Computed values

Formula, Space group, System, Theory, Remark, ³¹P Fermi contact hyperfine constant [MHz], b(³¹P) (A∥ = a + 2b) [MHz]
zinc-blende GaP, F-43m, "Sn on P's site, charge 0, spin 1/2, about C1 symmetry, nucleus: P with 4 Ga at 2.34 to 2.37 Å, 3.94 Å from the atom with the most spin", PBEsol on HSE06 geometries, the isotropic part lacks core polarization; in a test radical the isotropic part was over 25% off the all-electron value, 25.9, 17.8